First-principles data

crystal; case; method; remark; ¹⁷O quadrupolar coupling constant C_Q [MHz]
InGaZnO₄ in the amorphous state; "O atom (bonded to 1 In, 2 Ga and 1 Zn; 2.64 Å from the defect) at an O vacancy holding two H (charge 0; as two H on metals; the missing O was bonded to 2 Ga and 1 Zn; nearest metals Ga at 1.7 Å, Ga at 1.9 Å, Zn at 2.0 Å, Zn at 3.8 Å and In at 3.9 Å)"; HSE06 on r2SCAN geometries; "such values missed their lab check; a learned potential made the glass"; 3.23